Computed values

Na3TiOF5 [P2_1]
functional: r2SCAN
remark: without LO-TO splitting
highest phonon wavenumber at q = 0 (without LO–TO splitting): 897 cm^-1